Calculations on Rh on In's site in bixbyite In2O3 in Ia-3 (charge +2, spin 1, on the In site with 6 O at a mean 2.18 Å, about Ci symmetry, nucleus: In with 6 O at 2.10 to 2.39 Å, 3.37 Å from the atom with the most spin, mean of 2 alike) with PBEsol on HSE06 geometries (remark: the isotropic part lacks core polarization) yield a Fermi contact hyperfine parameter a of ¹¹⁵In of 24.3 MHz and a b(¹¹⁵In) (A∥ = a + 2b) of 3.48 MHz.